{"compound": "Ga₄Pb", "space_group": "I4/m, #87", "method": "HSE", "calculated band-gap energy [eV]": 0.00}
{"compound": "InGa2AlP4", "space_group": "I-42m", "method": "HSE", "calculated band-gap energy [eV]": 2.33}
{"compound": "ZrTi₂C", "space_group": "Cmmm, #65", "method": "LDA", "calculated band-gap energy [eV]": 0.00}
{"compound": "Au₄Sn₂Se₃STe₂", "space_group": "P1, #1", "method": "HSE", "calculated band-gap energy [eV]": 0.93}
{"compound": "Be₂C₃", "space_group": "Pnnm, #58", "system": "[010] axis strained uniaxially by +3.6%", "method": "DSH", "calculated band-gap energy [eV]": 1.89}
{"compound": "HfAu₃", "space_group": "I4/mmm, #139", "method": "HISS", "calculated band-gap energy [eV]": 0.00}
{"compound": "SnMgSSe", "space_group": "P-4m2", "method": "GW (G₀W₀@r²SCAN)", "calculated band-gap energy [eV]": 1.15}
{"compound": "InAs", "space_group": "Pa3̄, #205", "method": "HSE", "calculated band-gap energy [eV]": 0.00, "experiment": "InAs (phase not stated): band gap 0.36 eV (300 K, thermal band gap)"}
{"compound": "MgRhSi", "space_group": "P6̄2m, #189", "system": "in the MgRhGa lattice", "method": "HSE", "calculated band-gap energy [eV]": 0.00}
{"compound": "Co2AlGe2", "space_group": "P-3m1", "system": "-1% biaxial strain in the (0001) plane", "method": "HSE", "calculated band-gap energy [eV]": 0.00}
{"compound": "La₂AlGaO₆", "space_group": "R3̄, #148", "method": "TPSSh", "calculated band-gap energy [eV]": 5.31}
{"compound": "CaAuGa₆", "space_group": "P4/mmm, #123", "method": "MS1", "calculated band-gap energy [eV]": 0.00}